Calculated properties

Crystal & Symmetry & Method & Calculated electronic band gap [eV] \\
\hline
monoclinic NbSCl$_{3}$ & No. 8 & hybrid DFT (HSE06) & 2.29 \\
tetragonal copper beryllium indium telluride CuBe$_{2}$InTe$_{4}$ & No. 82 & hybrid DFT (HSE06) & 1.68 \\